Within optB88-vdW//rev-vdW-DF2, Ir(acac)2* → Ir(acac)* + acac* on Ir(211) (acac: acetylacetonate) (remark: the same calculation in rev-vdW-DF2 missed its lab check; the saddle is mainly another motion than the bond's breaking) is found to have an activation barrier from the adsorbed reactant of 0.45 eV.
the F + Tc system (two neutral atoms in free space) (lowest electronic state found, relative to the separate atoms) was studied in scalar-relativistic PBE0 (remark: not checked against measurements), where its interaction energy (0.5 Å apart) equals 777.9 eV, its interaction energy (0.6 Å apart) equals 423.4 eV, its interaction energy (0.7 Å apart) equals 231.1 eV, its interaction energy (0.8 Å apart) equals 130.0 eV, its interaction energy (0.9 Å apart) equals 75.34 eV and its interaction energy (1 Å apart) equals 44.27 eV.
The reaction O-[C4H12NSi]* + Ru(EtCp)2 → O-Ru(EtCp)* + [C4H12NSi]EtCp (Ru(EtCp)2 = bis(ethylcyclopentadienyl)ruthenium) at a full inhibitor layer of bis(dimethylamino)dimethylsilane (bound by SiMe2(NMe2)2 + H* → SiC4H12N* + C2H7N; 2.1 per nm²) on amorphous SiO2 with 4.1 OH per nm² (1.45 nm² cell) was studied in rev-vdW-DF2//r2SCAN+rVV10 (remark: not checked against measurements; from a constrained structure, not a true saddle; one patch of a glass that a learned potential made; the slab has a lower form), where its transition-state energy (relative to the separated reactants) equals 3.41 eV and its activation barrier (from the adsorbed state) equals 4.15 eV.
Within PBEsol, a defect pair of tin substituting for indium and an indium monovacancy (Sn_In–V_In) in cubic indium monophosphide in F4̄3m (in the lowest form on its migration path) (remark: the same calculation in r2SCAN missed its lab check) is found to have a lowest principal value of the elastic dipole (positive if it expands the crystal) (charge -2, Fermi level at the valence band top) of -11.9 eV, a middle principal value of the elastic dipole (positive if it expands the crystal) (charge -2, Fermi level at the valence band top) of -11.9 eV and a highest principal value of the elastic dipole (positive if it expands the crystal) (charge -2, Fermi level at the valence band top) of -11.3 eV.
Within rev-vdW-DF2//r2SCAN+rVV10, the reaction PH3(g) → PH2* + H* (dissociative adsorption; PH2 goes to the Si atom and H to the C atom) at two bonded surface atoms (bare Si and bare C) on otherwise H-covered 4H-SiC(112̄0) (1.07 nm² cell) (remark: not checked against measurements) is found to have an adsorption energy before reaction (negative if bound) of -0.80 eV and a reaction energy (from the separated reactants to the product) of -2.88 eV.
Within HSE06 on r2SCAN geometries, an H on metal at an O vacancy holding two H (charge +2) in a-InGaZnO₄ (cooling rate 3 K/ps) (remark: such values missed their lab check, which had only other elements; a learned potential made the glass; some sites include a lasting rearrangement of the glass) is found to have a size of the quadrupole coupling C_Q of ²H (mean over 7 sites) of 0.065 MHz, a size of the quadrupole coupling C_Q of ²H (lowest of 7 sites) of 0.052 MHz, a size of the quadrupole coupling C_Q of ²H (highest of 7 sites) of 0.082 MHz and a scatter (1σ) of the size of the quadrupole coupling C_Q of ²H (over 7 sites) of 0.012 MHz.
Within r2SCAN+rVV10, antipolar orthorhombic (Pbca) Hf₀.₅Zr₀.₅O₂ doped with 6.25 cat.% La, charge-compensated by oxygen vacancies on 1.56% of the O sites (clamped to the polar phase's (111) plane at -1% biaxial strain, in its own lowest orientation, one quasi-random Hf15Zr15La2O63 cell) (remark: not checked against measurements) is found to have a shortest edge of the pseudocubic cell of 5.023 Å, a middle edge of the pseudocubic cell of 5.085 Å and a longest edge of the pseudocubic cell of 5.253 Å.
An O atom (bonded to 1 In, 1 Ga and 1 Zn; to 2 In, 1 Ga and 1 Zn without the defect; 3.10 Å from the defect) at an O vacancy holding two H (charge 0; as two H on metals; the missing O was bonded to 1 In, 1 Ga and 2 Zn; nearest metals Zn at 1.9 Å, Ga at 1.9 Å, Zn at 2.2 Å, In at 2.8 Å and Ga at 3.4 Å) in amorphous multicomponent oxide with In, Ga and Zn cations in a mole ratio of 3:1:2 was studied in r2SCAN (remark: not checked against measurements; a learned potential made the glass; with the core hole its sign may differ), where its initial-state O 1s binding-energy shift (relative to its element's mean in the defect-free film) equals -0.20 eV and its initial-state O 1s binding-energy shift (relative to the same atom without the defect) equals -0.51 eV.
Within HISS, calcium substituting for aluminum (Ca_Al) in corundum (aluminum(III) oxide) (net spin 3 μB at charge +2 and 2 μB at charge +1) (remark: the spin is unsure; from an extrapolated curve; such values missed their lab check) is found to have a relaxation energy (charge +2, from the geometry of charge +1) of 1.48 eV and a Huang Rhys factor (charge +2, from the geometry of charge +1) of 23.
perovskite SrTiO3 with 1 Ba for Sr in 4 formula units ((110) film at -2% biaxial strain, space group Pmm2, pseudocubic axes a ≤ b) was studied in PBEsol (remark: the same calculation in r2SCAN+rVV10 missed its lab check; functionals disagree on how polar it is; for one orientation of the dopants; the cell is polar, so this may be a frozen ferroelectric's response; r2SCAN+rVV10 missed a lab check of how strain shifts anatase's soft mode; omits the quantum motion that keeps real SrTiO3 non-polar), where its soft-mode frequency along a equals 58 cm-1, its soft-mode frequency along b equals 58 cm-1, its soft-mode frequency along c equals 135 cm-1, its soft-mode share of the ionic permittivity along a equals 0.10, its soft-mode share of the ionic permittivity along b equals 0.10 and its soft-mode share of the ionic permittivity along c equals 0.49.
an isolated pair of neutral Zn and Hf atoms (lowest electronic state found, positive if the Hf end is positive) was studied in scalar-relativistic r2SCAN, where its dipole moment (0.8 Å apart) equals 4.15 D, its dipole moment (0.9 Å apart) equals 4.27 D, its dipole moment (1 Å apart) equals 4.47 D, its dipole moment (1.1 Å apart) equals 4.56 D, its dipole moment (1.2 Å apart) equals 2.56 D and its dipole moment (1.3 Å apart) equals 2.60 D.
Within LC-ωPBE-D3(BJ)/SMD//B3LYP-D4, the aqueous cleavage of the Si-O bond of Si(CH3)(OCH3)(CH2OC(O)(C(CH3)(=CH2)))-OCH3 by acid hydrolysis with H3O⁺ (3 further explicit waters, etchant at 1 mol/L, associative path) (remark: this method missed its lab check; the change with temperature is unreliable; probably too high, as the hydronium must stay beside the bond) is found to have a log10 of the Eyring rate per bond in s⁻¹ (80 °C, 1 mol/L of etchant) of 0.9 and a log10 of the Eyring rate per bond in s⁻¹ (160 °C, 1 mol/L of etchant) of 1.2.
Substitutional nickel (Ni_Si) in diamond cubic elemental silicon in Fd3̄m (charge +1, spin 1/2, about C3v symmetry, nucleus: Ni with 4 Si at 2.28 to 2.29 Å, part of the defect and with the most spin) was studied in HSE06 (remark: transition-metal guests' couplings missed their lab check; sensitive to the k-mesh; much of the isotropic part may be the PAW potential's error; rough, as it's sensitive to the k-mesh; the orbital term is left out, and may be large), where its isotropic ⁶¹Ni hyperfine coupling a equals 9.22 MHz.
Within transition-state theory on r2SCAN+rVV10, the reaction RuCp2 → C10H9Ru* + H* (by C-H scission, on the surface's metal atoms; RuCp2 = bis(cyclopentadienyl)ruthenium) at a full inhibitor layer of 3-hexyne (bound by hexyne → C6H9* + ½ H2; 2.8 per nm²) on clean (100) surface of TiN (1.78 nm² cell, gas at 10 Pa) (remark: not checked against measurements; a higher saddle may lie on the way; an unconfirmed saddle; assumes that the H is carried off; its electronic state is in doubt; with estimated vibrations) is found to have a log10 of the net rate per site in s⁻¹, ignoring competing reactions (150 °C) of -25.2, a log10 of the net rate per site in s⁻¹, ignoring competing reactions (250 °C) of -20.3 and a log10 of the net rate per site in s⁻¹, ignoring competing reactions (350 °C) of -17.0.
Within B2GP-PLYP-D3(BJ)//ωB97X-D3(BJ), the reaction IrF₂Cl₂(g) + e⁻ → IrFCl₂(g) + F⁻(g) (remark: not checked against measurements) is found to have a thermochemical threshold energy at 0 K of -0.04 eV.
the gas-phase reaction FeI → Fe + I was studied in a collision-limit estimate on ωB97M-V//PBE0-D3(BJ) (remark: not checked against measurements; unsure, as CCSD(T) disagrees; a ground state's spin is unsure), where its log10 of an upper bound on the high-pressure rate constant in s⁻¹ (200 °C) equals -8.6, its log10 of an upper bound on the high-pressure rate constant in s⁻¹ (300 °C) equals -4.5 and its log10 of an upper bound on the high-pressure rate constant in s⁻¹ (400 °C) equals -1.7.